Within r2SCAN, the Y-Cu-In compound Y11Cu4In9 (space group Cmmm) is found to have a mean Bader charge (Y) of 1.49 e, a mean Bader charge (Cu) of -1.36 e and a mean Bader charge (In) of -1.21 e.

Within r2SCAN, Sr2Pt7AlP3 (strontium platinum aluminum phosphide) (space group I-4m2) is found to have a mean Bader charge (Sr) of 1.41 e, a mean Bader charge (Pt) of -0.62 e, a mean Bader charge (Al) of 2.08 e and a mean Bader charge (P) of -0.18 e.

Within r2SCAN+U+rVV10, C14H28CoN2O12 (space group P-1) is found to have a mean Bader charge (N) of -1.34 e, a mean Bader charge (H) of 0.40 e, a mean Bader charge (Co) of 1.44 e, a mean Bader charge (C) of 0.39 e and a mean Bader charge (O) of -1.28 e.

Within r2SCAN+rVV10, FeTaSe4 (space group P2/m) is found to have a mean Bader charge (Fe) of 1.11 e, a mean Bader charge (Ta) of 1.89 e and a mean Bader charge (Se) of -0.75 e.

Within r2SCAN+U+rVV10, CsMnInCl4 (cesium manganese indium chloride) (space group P21/m) is found to have a mean Bader charge (Cs) of 0.88 e, a mean Bader charge (Mn) of 1.38 e, a mean Bader charge (In) of 0.77 e and a mean Bader charge (Cl) of -0.76 e.

Ba3YPd2O9 (space group P-3m1) was studied in r2SCAN, where its mean Bader charge (Ba) equals 1.59 e, its mean Bader charge (Y) equals 2.18 e, its mean Bader charge (Pd) equals 1.57 e and its mean Bader charge (O) equals -1.12 e.

Within r2SCAN, PbTiO3 (space group C2/c) is found to have a mean Bader charge (Pb) of 1.38 e, a mean Bader charge (Ti) of 2.31 e and a mean Bader charge (O) of -1.23 e.

Within r2SCAN, Fe2Si (iron silicide) (space group P-62m) is found to have a mean Bader charge (Fe) of 0.10 e and a mean Bader charge (Si) of -0.20 e.

CsErS2 (cesium erbium sulfide) (space group P63/mmc) was studied in r2SCAN+rVV10, where its mean Bader charge (Cs) equals 0.78 e, its mean Bader charge (Er) equals 1.98 e and its mean Bader charge (S) equals -1.38 e.

Within r2SCAN, the Rh-Zn-In compound RhZnIn (space group P-62m) is found to have a mean Bader charge (Rh) of -0.90 e, a mean Bader charge (Zn) of 0.30 e and a mean Bader charge (In) of 0.60 e.

InMo3Se3 (indium molybdenum selenide) (space group P63/m) was studied in r2SCAN+rVV10, where its mean Bader charge (In) equals 0.68 e, its mean Bader charge (Mo) equals 0.64 e and its mean Bader charge (Se) equals -0.86 e.

Co3MnN4 (cobalt manganese nitride) (space group I-42m) was studied in r2SCAN, where its mean Bader charge (Co) equals 1.11 e, its mean Bader charge (Mn) equals 1.49 e and its mean Bader charge (N) equals -1.21 e.

Within r2SCAN, Ba6AuIn2N (space group P21/c) is found to have a mean Bader charge (Ba) of 1.14 e, a mean Bader charge (Au) of -1.18 e, a mean Bader charge (In) of -1.89 e and a mean Bader charge (N) of -1.86 e.

Within r2SCAN, LaNd5N6 (lanthanum neodymium nitride) (space group C2/m) is found to have a mean Bader charge (La) of 1.79 e, a mean Bader charge (Nd) of 1.85 e and a mean Bader charge (N) of -1.84 e.

Within r2SCAN, infinite-layer CuCaO2 is found to have a mean Bader charge (Ca) of 1.58 e, a mean Bader charge (Cu) of 1.01 e and a mean Bader charge (O) of -1.29 e.

Within r2SCAN, BaMoRuP2 (barium molybdenum ruthenium phosphide) (space group I-4m2) is found to have a mean Bader charge (Ba) of 1.32 e, a mean Bader charge (Mo) of 0.76 e, a mean Bader charge (Ru) of -0.19 e and a mean Bader charge (P) of -0.95 e.

In8IrO8 (indium iridium oxide) (space group Fm-3m) was studied in r2SCAN, where its mean Bader charge (In) equals 1.47 e, its mean Bader charge (Ir) equals -1.41 e and its mean Bader charge (O) equals -1.29 e.

Within r2SCAN+rVV10, RuSb2Te (space group Immm) is found to have a mean Bader charge (Ru) of -0.36 e, a mean Bader charge (Sb) of 0.15 e and a mean Bader charge (Te) of 0.06 e.

the Ca-La-Pt compound Ca3LaPt8 (space group R3m) was studied in r2SCAN, where its mean Bader charge (Ca) equals 1.41 e, its mean Bader charge (La) equals 1.58 e and its mean Bader charge (Pt) equals -0.73 e.

Y5AlSi2 (yttrium aluminum silicide) (space group I4/mcm) was studied in r2SCAN, where its mean Bader charge (Y) equals 1.38 e, its mean Bader charge (Al) equals -2.58 e and its mean Bader charge (Si) equals -2.14 e.

W3CrP8 (tungsten chromium phosphide) (space group Cm) was studied in r2SCAN, where its mean Bader charge (W) equals 1.05 e, its mean Bader charge (Cr) equals 0.98 e and its mean Bader charge (P) equals -0.52 e.

Fr2RbPbF6 (space group Fm-3m) was studied in r2SCAN, where its mean Bader charge (Fr) equals 0.94 e, its mean Bader charge (Rb) equals 0.90 e, its mean Bader charge (Pb) equals 1.95 e and its mean Bader charge (F) equals -0.79 e.

the Sr-Y-Pt-Zn compound Sr2YPt4Zn3 (space group P-4m2) was studied in r2SCAN, where its mean Bader charge (Sr) equals 1.42 e, its mean Bader charge (Y) equals 1.65 e, its mean Bader charge (Pt) equals -1.26 e and its mean Bader charge (Zn) equals 0.18 e.

Within r2SCAN+U, Ba4YMo3O12 (barium yttrium molybdenum oxide) (space group Immm) is found to have a mean Bader charge (Ba) of 1.59 e, a mean Bader charge (Y) of 2.18 e, a mean Bader charge (Mo) of 2.43 e and a mean Bader charge (O) of -1.32 e.